Simulation summary

tetragonal Co2PdTi in P4/mmm, no. 123 by DFT (r2SCAN) => occupation n_3d per Ti atom 2.9, occupied Ti 3d band center relative to the Fermi level -2.58 eV, occupation n_3d per Co atom 7.8, occupied Co 3d band center relative to the Fermi level -2.30 eV, occupation n_4d per Pd atom 9.2, occupied Pd 4d band center relative to the Fermi level -4.19 eV
Ag2HgSnTe2S2 in Fmm2 by r2SCAN+rVV10 => occupation n_4d per Ag atom 9.8, occupied Ag 4d band center relative to the Fermi level -3.92 eV, occupation n_5d per Hg atom 10, occupied Hg 5d band center relative to the Fermi level -7.23 eV, occupation n_5s per Sn atom 1.3, occupied Sn 5s band center relative to the Fermi level -8.74 eV
monoclinic NiSc8Zn2 in C2/m, no. 12 by DFT (r2SCAN) => occupation n_3d per Sc atom 2.0, occupied Sc 3d band center relative to the Fermi level -1.37 eV, occupation n_3d per Ni atom 8.8, occupied Ni 3d band center relative to the Fermi level -2.46 eV, occupation n_3d per Zn atom 9.9, occupied Zn 3d band center relative to the Fermi level -7.39 eV
tetragonal GaIn2Te4 in I-42m, no. 121 by r2SCAN+rVV10 => occupation n_5s per Te atom 1.7, occupied Te 5s band center relative to the Fermi level -11.99 eV, occupation n_5p per Te atom 4.2, occupied Te 5p band center relative to the Fermi level -3.49 eV
monoclinic Hg3(SO4)2(OH)2·H2O in C2/c, no. 15 by r2SCAN+rVV10 => occupation n_2p per O atom 5.0, normalized first moment of the occupied O 2p projected density of states about the VBM -3.36 eV
monoclinic F6K2MoTl in P21/c, no. 14 by r2SCAN+U => occupation n_4d per Mo atom 3.9, normalized first moment of the occupied Mo 4d projected density of states about the VBM -2.44 eV, occupation n_2p per F atom 5.7, normalized first moment of the occupied F 2p projected density of states about the VBM -4.18 eV
rhombohedral Br8KRb4Tl3 in R-3m, no. 166 by r2SCAN+rVV10 => occupation n_6p per Tl atom 0.8, occupation n_4p per Br atom 5.6, normalized first moment of the occupied Br 4p projected density of states about the VBM -1.19 eV
NbZn2 in P63/mmc by DFT (r2SCAN) => occupation n_4d per Nb atom 4.8, occupied Nb 4d band center relative to the Fermi level -1.35 eV, occupation n_3d per Zn atom 9.9, occupied Zn 3d band center relative to the Fermi level -7.26 eV
LuNiSi2 in Cmcm by DFT (r2SCAN) => occupation n_3p per Si atom 2.9, occupied Si 3p band center relative to the Fermi level -4.14 eV
trigonal AcCrO6Os in P312, no. 149 by r2SCAN+U => occupation n_5d per Os atom 5.1, occupied Os 5d band center relative to the Fermi level -5.30 eV, occupation n_2p per O atom 4.8, occupied O 2p band center relative to the Fermi level -4.08 eV
LiAc2USe6 in R3 by r2SCAN+rVV10 => occupation n_6d per Ac atom 1.7, occupation n_5f per Ac atom 0.4, normalized first moment of the occupied Ac 5f projected density of states about the VBM -2.70 eV, occupation n_6d per U atom 2.7, occupation n_5f per U atom 2.9, normalized first moment of the occupied U 5f projected density of states about the VBM -0.63 eV
rhombohedral Cu2LaNi in R3m, no. 160 by DFT (r2SCAN) => occupation n_5d per La atom 2.4, occupied La 5d band center relative to the Fermi level -2.38 eV, occupation n_4f per La atom 0.2, occupied La 4f band center relative to the Fermi level -2.06 eV, occupation n_3d per Ni atom 8.9, occupied Ni 3d band center relative to the Fermi level -1.69 eV
monoclinic C7H15NO5 in P21, no. 4 by r2SCAN+rVV10 => occupation n_2p per N atom 3.7, normalized first moment of the occupied N 2p projected density of states about the VBM -7.04 eV
tetragonal AgNi4Zn5 in P4/mmm, no. 123 by DFT (r2SCAN) => occupation n_3d per Ni atom 9.1, occupied Ni 3d band center relative to the Fermi level -1.85 eV, occupation n_4d per Ag atom 9.9, occupied Ag 4d band center relative to the Fermi level -5.44 eV, occupation n_3d per Zn atom 10, occupied Zn 3d band center relative to the Fermi level -7.54 eV
Cs2CeHo2S6 in C2/m by r2SCAN+rVV10 => occupation n_5p per Cs atom 6.0, normalized first moment of the occupied Cs 5p projected density of states about the VBM -7.52 eV, occupation n_5d per Ce atom 2.1, occupation n_4f per Ce atom 1.0, normalized first moment of the occupied Ce 4f projected density of states about the VBM -0.48 eV, occupation n_5d per Ho atom 1.8
monoclinic SbSc4Si in C2/c, no. 15 by DFT (r2SCAN) => occupation n_5p per Sb atom 4.0, occupied Sb 5p band center relative to the Fermi level -3.40 eV
tetragonal InIr5Mg2Si2 in P4/mbm, no. 127 by DFT (r2SCAN) => occupation n_3p per Si atom 2.8, occupied Si 3p band center relative to the Fermi level -5.16 eV
ScPd2Al in P4/mmm by DFT (r2SCAN) => occupation n_3d per Sc atom 1.7, occupied Sc 3d band center relative to the Fermi level -2.58 eV, occupation n_4d per Pd atom 9.3, occupied Pd 4d band center relative to the Fermi level -3.86 eV, occupation n_3p per Al atom 2.3, occupied Al 3p band center relative to the Fermi level -3.84 eV
monoclinic BaH2O8Te2 in P21/c, no. 14 by DFT (r2SCAN) => occupation n_5p per Te atom 1.3, normalized first moment of the occupied Te 5p projected density of states about the VBM -5.24 eV, occupation n_2p per O atom 5.0, normalized first moment of the occupied O 2p projected density of states about the VBM -2.33 eV
NaLi2Sb3S6 in C2/m by DFT (r2SCAN) => occupation n_5s per Sb atom 1.9, normalized first moment of the occupied Sb 5s projected density of states about the VBM -8.12 eV, occupation n_5p per Sb atom 2.3, occupation n_3p per S atom 4.8, normalized first moment of the occupied S 3p projected density of states about the VBM -2.81 eV
cubic Ca3Ga4Rh4 in I-43m, no. 217 by DFT (r2SCAN) => occupation n_4d per Rh atom 8.5, occupied Rh 4d band center relative to the Fermi level -2.47 eV, occupation n_4s per Ga atom 1.3, occupied Ga 4s band center relative to the Fermi level -6.54 eV, occupation n_4p per Ga atom 2.4, occupied Ga 4p band center relative to the Fermi level -2.49 eV
orthorhombic CuGeNiS4 in Imma, no. 74 by DFT (r2SCAN) => occupation n_3d per Cu atom 9.6, occupied Cu 3d band center relative to the Fermi level -2.55 eV, occupation n_3d per Ni atom 8.5, occupied Ni 3d band center relative to the Fermi level -2.93 eV, occupation n_4s per Ge atom 1.3, occupied Ge 4s band center relative to the Fermi level -9.98 eV
monoclinic NbO12P2SY in Cc, no. 9 by DFT (r2SCAN) => occupation n_4d per Y atom 1.1, normalized first moment of the occupied Y 4d projected density of states about the VBM -3.80 eV, occupation n_4d per Nb atom 2.5, normalized first moment of the occupied Nb 4d projected density of states about the VBM -4.93 eV, occupation n_3p per P atom 1.0, normalized first moment of the occupied P 3p projected density of states about the VBM -5.04 eV
cubic InMnNb6 in Pm-3, no. 200 by DFT (r2SCAN) => occupation n_4d per Nb atom 4.3, occupied Nb 4d band center relative to the Fermi level -1.94 eV, occupation n_3d per Mn atom 5.5, occupied Mn 3d band center relative to the Fermi level -2.80 eV, occupation n_5s per In atom 1.0, occupied In 5s band center relative to the Fermi level -6.75 eV
orthorhombic Al3CaPt in Pnma, no. 62 by DFT (r2SCAN) => occupation n_5d per Pt atom 9.1, occupied Pt 5d band center relative to the Fermi level -4.55 eV, occupation n_3p per Al atom 2.4, occupied Al 3p band center relative to the Fermi level -3.26 eV
tetragonal PdRh2Zn4 in I4/mmm, no. 139 by DFT (r2SCAN) => occupation n_4d per Rh atom 8.8, occupied Rh 4d band center relative to the Fermi level -2.16 eV, occupation n_4d per Pd atom 9.6, occupied Pd 4d band center relative to the Fermi level -3.38 eV, occupation n_3d per Zn atom 10, occupied Zn 3d band center relative to the Fermi level -7.07 eV
triclinic Ag6AmF12 in P-1, no. 2 by DFT (r2SCAN) => occupation n_4d per Ag atom 9.7, normalized first moment of the occupied Ag 4d projected density of states about the VBM -1.52 eV, occupation n_6d per Am atom 1.1, normalized first moment of the occupied Am 6d projected density of states about the VBM -4.99 eV, occupation n_5f per Am atom 5.8, normalized first moment of the occupied Am 5f projected density of states about the VBM -1.58 eV
MgZrGaAl in Pmmm by DFT (r2SCAN) => occupation n_4d per Zr atom 3.6, occupied Zr 4d band center relative to the Fermi level -2.15 eV, occupation n_4s per Ga atom 1.2, occupied Ga 4s band center relative to the Fermi level -6.94 eV, occupation n_4p per Ga atom 2.5, occupied Ga 4p band center relative to the Fermi level -3.15 eV
monoclinic Se2Ta6Te in C2/m, no. 12 by r2SCAN+rVV10 => occupation n_5d per Ta atom 4.0, occupied Ta 5d band center relative to the Fermi level -2.62 eV, occupation n_5s per Te atom 1.8, occupied Te 5s band center relative to the Fermi level -12.44 eV, occupation n_5p per Te atom 4.2, occupied Te 5p band center relative to the Fermi level -4.23 eV
cubic CaO12Pu3Rb4 in Im-3m, no. 229 by r2SCAN+U => occupation n_4p per Rb atom 5.9, normalized first moment of the occupied Rb 4p projected density of states about the VBM -9.44 eV, occupation n_6d per Pu atom 1.6, normalized first moment of the occupied Pu 6d projected density of states about the VBM -3.56 eV, occupation n_5f per Pu atom 4.7, normalized first moment of the occupied Pu 5f projected density of states about the VBM -2.18 eV
Ca2PdGe in Amm2 by DFT (r2SCAN) => occupation n_4d per Pd atom 9.5, occupied Pd 4d band center relative to the Fermi level -3.19 eV, occupation n_4s per Ge atom 1.7, occupied Ge 4s band center relative to the Fermi level -8.38 eV, occupation n_4p per Ge atom 3.9, occupied Ge 4p band center relative to the Fermi level -2.04 eV
orthorhombic Ir3Mo in Pmmn, no. 59 by DFT (r2SCAN) => occupation n_4d per Mo atom 5.2, occupied Mo 4d band center relative to the Fermi level -3.67 eV, occupation n_5d per Ir atom 7.8, occupied Ir 5d band center relative to the Fermi level -4.03 eV